DFT results

Calculations on NH4La(C2O4)2 (P21/c) with DFT-HSE06 yield a theoretical minimum vertical gap between the valence and conduction bands of 4.90 eV and a theoretical band gap including spin-orbit coupling of 4.87 eV.

Calculations on triclinic PdSr3Ba (P-1, no. 2) with r²SCAN+rVV10 yield a Bader partial charge averaged over Ba sites of 0.61 e, a Bader partial charge averaged over Sr sites of 0.62 e and a Bader partial charge averaged over Pd sites of -2.47 e.

Calculations on monoclinic IrRhLa4Se2 (P2/m, no. 10) with r²SCAN+rVV10 yield a CIELAB lightness of 67, a CIELAB a* (+ red, − green) of 3, a colour coordinate b* of -5 and a CIELAB chroma C* of 6.

Calculations on tetragonal Mg5SeS4 (I4/mmm, no. 139) with r²SCAN shifted to the HSE06 gap yield a direct absorption onset at α = 1 μm⁻¹ of 4.67 eV, a theoretical E_onset − E_g of 1.16 eV, a direct absorption onset at α = 10 μm⁻¹ of 5.32 eV, a coefficient of direct absorption for 589 nm light of 0.00 per μm and an ideal solar cell efficiency for a 0.5 μm thick absorber with direct absorption only of 0.0 %.